Computed values

Within transition-state theory on rev-vdW-DF2//r2SCAN+rVV10, the reaction InMe3 → InMe2* + Me* (InMe3 = trimethylindium) on amorphous Al2O3 with 7.2 OH per nm² (1.11 nm² cell, gas at 10 Pa) (remark: this method missed its lab check on sticking probabilities; includes a surface proton's move; one patch of a glass that a learned potential made; the product can fall back, so it assumes a further step that takes 1 s; the slab has a lower form; with estimated vibrations) is found to have a log10 of the net rate per site in s⁻¹, ignoring competing reactions (150 °C) of -2.4, a log10 of the net rate per site in s⁻¹, ignoring competing reactions (250 °C) of -4.9, a log10 of the net rate per site in s⁻¹, ignoring competing reactions (350 °C) of -6.6 and a log10 of the net rate per site in s⁻¹, ignoring competing reactions (450 °C) of -7.8. The reaction [C5H7O2]* + Ru(EtCp)(dmpd) → dmpd* + [C5H7O2]Ru(EtCp) (Ru(EtCp)(dmpd) = (2,4-dimethylpentadienyl)(ethylcyclopentadienyl)ruthenium) at a full inhibitor layer of acetylacetone (enol) (bound by Hacac + NH2* → C5H7O2* + NH3; 3.4 per nm²), less one molecule per cell, on amorphous Si3N4 with 4.3 NH2 and 4.3 NH per nm² (1.16 nm² cell, gas at 10 Pa) was studied in transition-state theory on r2SCAN+rVV10 (remark: not checked against measurements; crowded by its periodic images; from a constrained structure, not a true saddle; its edge-sharing tetrahedra may be unusually reactive; one patch of a glass that a learned potential made; the final products' energy is unknown; the slab has a lower form; with estimated vibrations), where its log10 of the net rate per site in s⁻¹, ignoring competing reactions (150 °C) equals -76.1, its log10 of the net rate per site in s⁻¹, ignoring competing reactions (250 °C) equals -61.7 and its log10 of the net rate per site in s⁻¹, ignoring competing reactions (350 °C) equals -51.9. The reaction Ru(EtCp)2 → C14H17Ru* + H* (by C-H scission, on the surface's metal atoms; Ru(EtCp)2 = bis(ethylcyclopentadienyl)ruthenium) at a full inhibitor layer of butyltrihydroxysilane (bound by Si(nBu)(OH)3 → SiC4H11O3* + ½ H2; 5.6 per nm²) on clean TiN (100) facet (10 Pa gas pressure, 1.78 nm² cell) was studied in transition-state theory on optB88-vdW//r2SCAN+rVV10 (remark: not checked against measurements; a surface atom is drawn up, over an unknown barrier; from a constrained structure, not a true saddle; its electronic state is in doubt; the final products' energy is unknown; with estimated vibrations), where its log10 of the net rate per site in s⁻¹, ignoring competing reactions (150 °C) equals -98.0, its log10 of the net rate per site in s⁻¹, ignoring competing reactions (250 °C) equals -79.5 and its log10 of the net rate per site in s⁻¹, ignoring competing reactions (350 °C) equals -66.8. The reaction O-[C4H12NSi]* + HfCl4 → O-HfCl3* + [C4H12NSi]Cl at a full inhibitor layer of bis(dimethylamino)dimethylsilane (bound by SiMe2(NMe2)2 + H* → SiC4H12N* + C2H7N; 3.1 per nm²), less one molecule per cell, on amorphous Ta2O5 with 4.7 OH per nm² (1.27 nm² cell, gas at 10 Pa) was studied in transition-state theory on ωB97M-V//r2SCAN+rVV10 (remark: not checked against measurements; one patch of a glass that a learned potential made; other bonds change too; the slab has a lower form; with estimated vibrations), where its log10 of the net rate per site in s⁻¹, ignoring competing reactions (150 °C) equals -6.5, its log10 of the net rate per site in s⁻¹, ignoring competing reactions (250 °C) equals -5.4 and its log10 of the net rate per site in s⁻¹, ignoring competing reactions (350 °C) equals -4.7. The reaction [C5H3N]H* + RuO4 → [C5H3N]ORuO2(OH)* at a full inhibitor layer of pyridine (bound by pyridine → C5H4N* + ½ H2; 4.7 per nm²) on Cu (111), bare (10 Pa gas pressure, 1.48 nm² cell) was studied in transition-state theory on rev-vdW-DF2//r2SCAN+rVV10 (remark: not checked against measurements; with estimated vibrations), where its log10 of the net rate per site in s⁻¹, ignoring competing reactions (150 °C) equals 0.6, its log10 of the net rate per site in s⁻¹, ignoring competing reactions (250 °C) equals 2.6 and its log10 of the net rate per site in s⁻¹, ignoring competing reactions (350 °C) equals 2.2. Within transition-state theory on r2SCAN+rVV10, the reaction PH2(tBu) → C4H10P* + H* (by P-H scission, with the H going to the surface's O, opening one of the surface's Si-O bonds; PH2(tBu) = (tert-butyl)phosphine) on model SiOCH: methylated a-SiO2, 2.8 Si-CH3 nm⁻², 1.4 OH nm⁻² (10 Pa gas pressure, 1.45 nm² cell) (remark: this method missed its lab check on sticking probabilities; one patch of a glass that a learned potential made; the product can fall back, so it assumes a further step that takes 1 s; the slab may have a lower form; with estimated vibrations) is found to have a log10 of the net rate per site in s⁻¹, ignoring competing reactions (150 °C) of -34.5, a log10 of the net rate per site in s⁻¹, ignoring competing reactions (250 °C) of -30.7, a log10 of the net rate per site in s⁻¹, ignoring competing reactions (350 °C) of -28.0 and a log10 of the net rate per site in s⁻¹, ignoring competing reactions (450 °C) of -26.1. Within transition-state theory on rev-vdW-DF2//r2SCAN+rVV10, the reaction RuO4 → RuO3* + O* at a full inhibitor layer of HCOOH (bound by HCOOH → CHO2* + ½ H2; 7.6 per nm²) on Ru (0001), bare (10 Pa gas pressure, 1.57 nm² cell) (remark: not checked against measurements; from a constrained structure, not a true saddle; other bonds change too; the product can fall back, so it assumes a further step that takes 1 s; the top may be a constrained point on the way into the layer; with estimated vibrations) is found to have a log10 of the net rate per site in s⁻¹, ignoring competing reactions (150 °C) of -8.2, a log10 of the net rate per site in s⁻¹, ignoring competing reactions (250 °C) of -9.1 and a log10 of the net rate per site in s⁻¹, ignoring competing reactions (350 °C) of -9.7. The reaction O-H* + MoCl5 → O-MoCl4* + HCl at a full inhibitor layer of bis(dimethylamino)dimethylsilane (bound by SiMe2(NMe2)2 + 2 H* → SiC4H13N* + C2H7N; 2.0 per nm²), less one molecule per cell, on amorphous WO3 with an OH density of 4.1 nm⁻², as a model of native W oxide (10 Pa gas pressure, 1.46 nm² cell) was studied in transition-state theory on r2SCAN+rVV10 (remark: not checked against measurements; a product has no bond to the surface, and might desorb; a structure isn't fully relaxed; a surface atom is drawn up, over an unknown barrier; from a constrained structure, not a true saddle; one patch of a glass that a learned potential made; with estimated vibrations), where its log10 of the net rate per site in s⁻¹, ignoring competing reactions (250 °C) equals 4.1, its log10 of the net rate per site in s⁻¹, ignoring competing reactions (400 °C) equals 4.1 and its log10 of the net rate per site in s⁻¹, ignoring competing reactions (550 °C) equals 4.0. The reaction Ru(EtCp)2 → Ru(EtCp)* + EtCp* (Ru(EtCp)2 = bis(ethylcyclopentadienyl)ruthenium) on W (110), bare (10 Pa gas pressure, 1.13 nm² cell) was studied in transition-state theory on rev-vdW-DF2//r2SCAN+rVV10 (remark: this method missed its lab check on sticking probabilities; a higher saddle may lie on the way; crowded by its periodic images; the adsorbed molecule has a nearly broken bond; the product can fall back, so it assumes a further step that takes 1 s; with estimated vibrations), where its log10 of the net rate per site in s⁻¹, ignoring competing reactions (150 °C) equals -0.8, its log10 of the net rate per site in s⁻¹, ignoring competing reactions (250 °C) equals -0.7, its log10 of the net rate per site in s⁻¹, ignoring competing reactions (350 °C) equals -0.6 and its log10 of the net rate per site in s⁻¹, ignoring competing reactions (450 °C) equals -0.5. The reaction HfCl4 → HfCl3* + Cl* at a full inhibitor layer of (dimethylamino)trimethylsilane (bound by SiMe3(NMe2) + H* → SiC3H9* + C2H7N; 2.5 per nm²), less one molecule per cell, on OH-terminated amorphous HfO2 (6.7 OH nm⁻²) (10 Pa gas pressure, 1.19 nm² cell) was studied in transition-state theory on rev-vdW-DF2//r2SCAN+rVV10 (remark: not checked against measurements; an unconfirmed saddle; in the adsorbed product the ligand only bridges to the surface; one patch of a glass that a learned potential made; the product can fall back, so it assumes a further step that takes 1 s; with estimated vibrations), where its log10 of the net rate per site in s⁻¹, ignoring competing reactions (150 °C) equals -3.9, its log10 of the net rate per site in s⁻¹, ignoring competing reactions (250 °C) equals -3.0 and its log10 of the net rate per site in s⁻¹, ignoring competing reactions (350 °C) equals -2.4. Within transition-state theory on r2SCAN+rVV10, the reaction O-H* + MoF6 → O-MoF5* + HF on OH-passivated 4H-SiC(0001) (one Si–OH bond per topmost Si) (10 Pa gas pressure, 0.98 nm² cell) (remark: this method missed its lab check on sticking probabilities; a higher saddle may lie on the way; an electron probably moves on adsorption; on the hexagonally stacked one of this polytype's two terraces) is found to have a log10 of the net rate per site in s⁻¹, ignoring competing reactions (150 °C) of 0.3, a log10 of the net rate per site in s⁻¹, ignoring competing reactions (250 °C) of 0.0, a log10 of the net rate per site in s⁻¹, ignoring competing reactions (350 °C) of -0.1 and a log10 of the net rate per site in s⁻¹, ignoring competing reactions (450 °C) of -0.2. Within transition-state theory on HSE06-D3(BJ)//r2SCAN+rVV10, the reaction Mo(PhEt)2 → Mo(PhEt)* + PhEt (Mo(PhEt)2 = bis(ethylbenzene)molybdenum) on AlN(0001) with a mixed 3:1 NH2:NH3 termination, one group on every top Al atom (10 Pa gas pressure, 1.00 nm² cell) (remark: r2SCAN+rVV10 missed its lab check on sticking probabilities; a lower path may exist; a structure isn't fully relaxed; from a constrained structure, not a true saddle; its electronic state is in doubt; the polar slab has an unscreened field; with estimated vibrations) is found to have a log10 of the net rate per site in s⁻¹, ignoring competing reactions (150 °C) of -10.6, a log10 of the net rate per site in s⁻¹, ignoring competing reactions (250 °C) of -9.1, a log10 of the net rate per site in s⁻¹, ignoring competing reactions (350 °C) of -8.1 and a log10 of the net rate per site in s⁻¹, ignoring competing reactions (450 °C) of -7.3. The reaction Hf(NMe2)4 → Hf(NMe2)3* + NMe2* (Hf(NMe2)4 = tetrakis(dimethylamido)hafnium) at a full inhibitor layer of acetic acid (bound by AcOH → C2H3O* + O* + ½ H2; 3.9 per nm²) on Mo (110), bare (10 Pa gas pressure, 1.54 nm² cell) was studied in transition-state theory on rev-vdW-DF2//r2SCAN+rVV10 (remark: not checked against measurements; an unconfirmed saddle; the product can fall back, so it assumes a further step that takes 1 s; with estimated vibrations), where its log10 of the net rate per site in s⁻¹, ignoring competing reactions (150 °C) equals -7.4, its log10 of the net rate per site in s⁻¹, ignoring competing reactions (250 °C) equals -7.4 and its log10 of the net rate per site in s⁻¹, ignoring competing reactions (350 °C) equals -8.9. Within transition-state theory on rev-vdW-DF2//r2SCAN+rVV10, the reaction C5H7O2* + H2O → Hacac + OH* at a full inhibitor layer of acetylacetone (enol) (bound by Hacac + OH* → C5H7O2* + H2O; 2.0 per nm²) on amorphous TiO2 with 4.1 OH per nm² (1.46 nm² cell, gas at 10 Pa) (remark: r2SCAN+rVV10 missed its lab check on layers' densities and losses; one patch of a glass that a learned potential made; the loss may only thin the layer) is found to have a log10 of the net rate per site in s⁻¹, ignoring competing reactions (150 °C) of -0.8, a log10 of the net rate per site in s⁻¹, ignoring competing reactions (250 °C) of -0.4, a log10 of the net rate per site in s⁻¹, ignoring competing reactions (350 °C) of -0.2 and a log10 of the net rate per site in s⁻¹, ignoring competing reactions (450 °C) of 0.0. Within transition-state theory on rev-vdW-DF2//r2SCAN+rVV10, the reaction O-H* + Ru(chd)(CO)3 → O-Ru(CO)3(chd·H)* (Ru(chd)(CO)3 = tricarbonyl(1,3-cyclohexadiene)ruthenium) on amorphous MoO3 with 4.1 OH per nm² (a model of molybdenum's native oxide) (1.46 nm² cell, gas at 10 Pa) (remark: this method missed its lab check on sticking probabilities; an electron probably moves on adsorption; one patch of a glass that a learned potential made; the product can fall back, so it assumes a further step that takes 1 s; with estimated vibrations) is found to have a log10 of the net rate per site in s⁻¹, ignoring competing reactions (150 °C) of -4.4, a log10 of the net rate per site in s⁻¹, ignoring competing reactions (250 °C) of -6.4, a log10 of the net rate per site in s⁻¹, ignoring competing reactions (350 °C) of -7.7 and a log10 of the net rate per site in s⁻¹, ignoring competing reactions (450 °C) of -8.7. Within transition-state theory on rev-vdW-DF2//r2SCAN+rVV10, the reaction HfCl4 → HfCl3* + Cl* at a full inhibitor layer of butanethiol (bound by BuSH → C4H9S* + H*; 2.5 per nm²) on clean TiC (100) facet (10 Pa gas pressure, 1.21 nm² cell) (remark: not checked against measurements; an unconfirmed saddle; the product can fall back, so it assumes a further step that takes 1 s; with estimated vibrations) is found to have a log10 of the net rate per site in s⁻¹, ignoring competing reactions (150 °C) of -8.0, a log10 of the net rate per site in s⁻¹, ignoring competing reactions (250 °C) of -6.3 and a log10 of the net rate per site in s⁻¹, ignoring competing reactions (350 °C) of -5.1. The reaction Ru(tmm)(CO)3 → C7H5O3Ru* + H* (by C-H scission; Ru(tmm)(CO)3 = tricarbonyl(trimethylenemethane)ruthenium) at a full inhibitor layer of acetylacetone (enol) (bound by Hacac → C5H7O2* + ½ H2; 2.4 per nm²) on Pt (111), bare (10 Pa gas pressure, 1.67 nm² cell) was studied in transition-state theory on r2SCAN+rVV10 (remark: not checked against measurements; assumes that the H is carried off; with estimated vibrations), where its log10 of the net rate per site in s⁻¹, ignoring competing reactions (150 °C) equals -25.8, its log10 of the net rate per site in s⁻¹, ignoring competing reactions (250 °C) equals -21.3 and its log10 of the net rate per site in s⁻¹, ignoring competing reactions (350 °C) equals -18.1.